* CuB2SnO6 [P-1]: r²SCAN largest spin moment on one atom 0.736 μB
* BaZnTiSe4 [P4/nbm]: mBEEF (remark: doubtful: it includes the strain energy of another functional's geometry) formation energy -1.39 eV per atom
* monoclinic InAl<sub>2</sub>As<sub>3</sub> [Cc, no. 9], (010) surface plane, film thickness 18.5 Å: HSE03 calculated band gap 1.53 eV
* orthorhombic Ta<sub>2</sub>CuCo<sub>3</sub>Al<sub>3</sub> [Amm2, no. 38]: MACE-MPA-0 (machine-learned potential) formation energy -0.30 eV per atom
* triclinic Ti<sub>2</sub>TaMoC<sub>3</sub> [P-1, no. 2]: r²SCAN formation energy -0.75 eV per atom
* triclinic GaPO<sub>2</sub>S<sub>2</sub> [P1, no. 1], iodine dopant on a sulfur site (site 1 of 2), on 1 of 12 sublattice sites: HSE06 substitution energy 2.05 eV
* orthorhombic V<sub>4</sub>O<sub>3</sub>F<sub>5</sub> [Imm2, no. 44], zirconium dopant on a vanadium site (next to 3 F and 3 O), on 1 of 12 sublattice sites: r²SCAN+D3(BJ) substitution energy -1.92 eV
* Sn2Ge5Si [Pm], neutral Sn vacancy (next to 2 Ge and 2 Si), 32-atom cell, from the pure elements: LDA (remark: doubtful: it includes the strain energy of another functional's geometry) formation energy 3.06 eV
* hexagonal Ti<sub>6</sub>PtTe<sub>2</sub> [P-62m, no. 189], (10-10) surface plane, film thickness 12.5 Å: HSE06 (remark: doubtful: it includes the strain energy of another functional's geometry) surface energy 1.44 J/m²
* V<sub>5</sub>Mo<sub>2</sub>, (100) thin film, thickness ≈ 9 Å, indexed as {332} in the underlying cubic cell: HISS density of states within about 0.2 eV of the Fermi level 0.637 states/eV per atom
* Y<sub>3</sub>PTe<sub>2</sub>, (10-10) thin film, ca. 11 Å thick, in the ordered crystal's own setting, outermost Te sites occupied by S: HISS calculated band gap 0.00 eV
* CoAlF6 (cobalt aluminum fluoride) [#148]: r²SCAN (remark: doubtful: the run may have ended in a false, metastable or unconverged electronic or spin state) density of states within about 0.4 eV of the Fermi level 0.346 states/eV per atom, spin polarisation near the Fermi level -100 %, largest spin moment on one atom 3.229 μB
* trigonal Pt<sub>5</sub>S<sub>4</sub>Se<sub>6</sub> [P3m1, no. 156], neutral lithium in an interstitial position, pure-element reservoirs, 60-atom supercell: rVV10 formation energy -1.10 eV
* tetragonal Ta<sub>2</sub>VO<sub>6</sub> [P4<sub>2</sub>/mnm, no. 136], cobalt dopant on a tantalum site, on 1 of 8 sublattice sites: r²SCAN+rVV10 (remark: not the ground state) substitution energy 3.70 eV
* rhombohedral WRu<sub>3</sub>Ge<sub>4</sub> [R3, no. 146], neutral antisite germanium on the ruthenium sublattice, supercell size: 32 atoms: r²SCAN mean outward shift of the defect site's first shell of neighbours 0.040 Å, largest shift of a host atom 0.309 Å
* monoclinic SrCa<sub>4</sub>Ag<sub>2</sub> [P2<sub>1</sub>/m, no. 11]: PBEsol lowest optical phonon at the zone centre (negative if imaginary) 33.81 cm⁻¹
* RbTlClBr [P4/mmm], neutral Tl vacancy, 32-atom cell, from the pure elements: MS0 (remark: doubtful: it includes the strain energy of another functional's geometry) formation energy 2.19 eV
* orthorhombic Mg<sub>3</sub>Y<sub>2</sub>LuIr<sub>2</sub>Au [Amm2, no. 38]: PBEsol calculated band gap 0.00 eV
* Sr2SnI6 [C2/m], sheet, 2 layers: rVV10 cleavage energy 0.23 J/m²
* monoclinic MgZnO<sub>2</sub> [Cm, no. 8], neutral vacant magnesium site (site 1 of 3), pure-element reservoirs, 36-atom supercell: SevenNet-l3i5 (machine-learned potential) formation energy 7.88 eV
* orthorhombic Cr<sub>2</sub>Pd<sub>3</sub>Pt<sub>3</sub> [Fmmm, no. 69]: HSE06 (remark: doubtful: it includes the strain energy of another functional's geometry) energy of mixing from CrPt3 and CrPd3 in the Pm-3m structure -26.73 meV/atom
* MgGa2SnAs4 [I-42m], Hg substituting for Ga, 1 in 10: HSE06 calculated widest gap near the Fermi level 0.978 eV, calculated gap between filled and empty levels 0.000 eV
* hexagonal SrCuP [P-6m2, no. 187], (11-20) surface plane, film thickness 18.2 Å: r²SCAN mean distance to the nearest neighbour 2.559 Å, distance between the film's outermost nuclei 16.49 Å, shortest distance between two atoms 2.215 Å
* monoclinic BeZnCd<sub>8</sub>S<sub>4</sub>Te<sub>6</sub> [Pm, no. 6]: PBE0 (remark: doubtful: it includes the strain energy of another functional's geometry) energy of mixing from BeCd4S2Te3 and ZnCd4S2Te3 in the R3m structure -1.559 meV/atom
* tetragonal Sc<sub>6</sub>GaN<sub>7</sub> [I4/mmm, no. 139]: r²SCAN+D3(BJ)-ATM+SOC calculated widest gap near the Fermi level 0.423 eV, calculated gap between filled and empty levels 0.423 eV
* cubic Laves phase YbCo<sub>2</sub>, titanium dopant on an ytterbium site, 12.5% Ti-doped: PBEsol change in volume per atom -2.158 %
* monoclinic La<sub>3</sub>Ru<sub>2</sub>Cu<sub>4</sub> [C2/m, no. 12], (001) surface plane, film thickness 8.0 Å: PBEsol work function 3.43 eV
* CdHg2Se2Te [Cmc21], (110) surface, 19.8 Å film: sX-LDA calculated smallest direct gap 0.888 eV
* tetragonal PtAlO<sub>4</sub> [I4<sub>1</sub>md, no. 109], neutral antisite platinum on the aluminum sublattice, supercell size: 24 atoms: r²SCAN (remark: doubtful: the average over energy may be far from the value at the Fermi level itself, and can even change the other way) density of states within about 0.4 eV of the Fermi level 0.408 states/eV per atom
* CmPd3 [Pm-3m], (111) surface, 4.7 Å film: r²SCAN (remark: not the ground state) net magnetic moment 1.78 μB per atom
* kesterite Cu2ZnGeS4 [I-4], Rh substituting for Cu (site 1 of 2), 1 in 10: PBEsol substitution energy 1.72 eV
* trigonal Al<sub>8</sub>AsSb<sub>7</sub> [P3m1, no. 156], tin dopant on an antimony site (site 2 of 7), on 1 of 21 sublattice sites: r²SCAN substitution energy 1.38 eV